First-principles data

When the reaction Ru(C6H6)(chd·H)* + H2 → RuH(C6H6)* + chd·H2 on amorphous HfO2 with 6.7 OH per nm², carrying the product of O-H* + Ru(C6H6)(chd) → O-Ru(C6H6)(chd·H)* (1.19 nm² cell) is calculated with ωB97M-V//r2SCAN+rVV10 (remark: not checked against measurements; one patch of a glass that a learned potential made; other bonds change too), the ΔE, separated reactants → adsorbed products is 0.10 eV, the reaction energy including product desorption, relative to the separated reactants is 0.62 eV and the energy required to desorb the gaseous product is 0.52 eV.